Simulation summary

- alpha-quartz SiO2 (P3221), As on Si's site next to interstitial H, charge +1, spin 1/2, about C1 symmetry, nucleus: O with 1 Si at 1.66 Å and 1 As at 1.73 Å, 1.73 Å from the atom with the most spin: r²SCAN on HSE06 geometries (remark: this charge is never the stable one; in a test radical the isotropic part was over 25% off the all-electron value) isotropic ¹⁷O hyperfine coupling a -69.9 MHz, axial ¹⁷O hyperfine coupling b (A∥ = a + 2b) -38.6 MHz
- monoclinic HfO2, H–C complex (H(i)–C(O)), charge 0, spin 1/2, on the O site with 3 Hf at a mean 2.08 Å, about C1 symmetry, nucleus: O with 3 Hf at 2.05 to 2.13 Å, 2.86 Å from the atom with the most spin: hybrid DFT (HSE06) (remark: this charge is never the stable one) isotropic ¹⁷O hyperfine coupling a -12.0 MHz, axial ¹⁷O hyperfine coupling b (A∥ = a + 2b) -5.00 MHz, quadrupole coupling eQVzz/h of ¹⁷O -0.77 MHz, field-gradient asymmetry η 0.59, net spin on the atom (in its Voronoi cell) 0.034 electrons, net s spin on the atom (in its PAW sphere) 0.002 electrons
- corundum (Al2O3), vacancy–C complex (V(Al)–C(Al)), charge +3, spin 5/2, about C1 symmetry, nucleus: O with 3 Al at 1.89 to 2.00 Å, with the most spin, mean of 3 alike: r²SCAN on HSE06 geometries (remark: in a test radical the isotropic part was over 25% off the all-electron value) isotropic ¹⁷O hyperfine coupling a -19.0 MHz, axial ¹⁷O hyperfine coupling b (A∥ = a + 2b) -21.7 MHz
- InGaZnO4 (P2/m), vacancy–Sn complex (V(Zn)–Sn(In)), Ga and Zn ordered in rows, charge 0, spin 1/2, on the In site with 6 O at a mean 2.19 Å, about C1 symmetry, nucleus: O with 2 Ga at 1.89 to 1.91 Å and 1 Zn at 2.04 Å, 2.71 Å from the atom with the most spin: DD-PBE0 on HSE06 geometries (remark: this charge is never the stable one) isotropic ¹⁷O hyperfine coupling a -2.65 MHz, axial ¹⁷O hyperfine coupling b (A∥ = a + 2b) -5.86 MHz, quadrupole coupling eQVzz/h of ¹⁷O 4.60 MHz, net spin on the atom (in its Voronoi cell) 0.029 electrons